DFT results

Within HSE03, GeSi2C3 (Cm) (-1% biaxial strain in the (001) plane) is found to have a theoretical band gap of 0.72 eV.
Within AM05+SOC, Zn2Ir (Fm-3m) is found to have a theoretical band gap of 0.00 eV. When Zn2Ir (phase not stated) is measured, the band gap is 0 eV (a metal, no gap).
Within B1WC, Ba3O2S (P-3m1) is found to have a theoretical band gap of 2.95 eV.
SnFe2Zr2 (Cmmm) was studied in PBEsol+SOC, where its theoretical band gap equals 0.00 eV.
Pb3Ge2S3Se2 (R3m) (on the lattice of Pb3Sn2S3Se2) was studied in DFT-PBEsol (remark: doubtful: the cells may differ in a second way, such as a distortion that only some of them made, so their differences needn't come from the stated change), where its theoretical band gap equals 0.48 eV.
Within DFT-HSE06, Rb3LaCl6 (R-3) is found to have a theoretical band gap of 6.49 eV.
InAuSe4 (C2/m) was studied in DFT-PBEsol, where its theoretical band gap equals 0.00 eV.
Within DFT-r2SCAN, Ga2PtRhTi2 (P-6m2) (+2.4% biaxial strain in the (0001) plane, other dimensions held) is found to have a theoretical band gap of 0.00 eV.
VTiZrSi6 (Cm) was studied in DFT-HSE06, where its theoretical band gap equals 0.00 eV.
Within optPBE-vdW, AuK (Fm-3m) is found to have a theoretical band gap of 2.34 eV.
Within DFT-PBEsol, Ti2ZrLuP2 (I4mm) (+1.5% biaxial strain in the (001) plane, other dimensions held) is found to have a theoretical band gap of 0.00 eV.
InGaNAs (R3m) (-3% biaxial strain in the (0001) plane, other dimensions held) was studied in TPSSh, where its theoretical band gap equals 0.18 eV.
Within DD-RSH-CAM, AlB2N3 (Imm2) (+2% biaxial strain in the (010) plane, other dimensions held) is found to have a theoretical band gap of 5.32 eV.
Na2LaAgI6 (P-3m1) was studied in DFT-r2SCAN, where its theoretical band gap equals 3.23 eV.
NbZrSiC (P-6m2) (on the lattice of ZrNbAlC) was studied in DFT-r2SCAN, where its theoretical band gap equals 0.00 eV.
Within HSE12s+SOC, AlNb (P4/nmm) is found to have a theoretical band gap of 0.00 eV.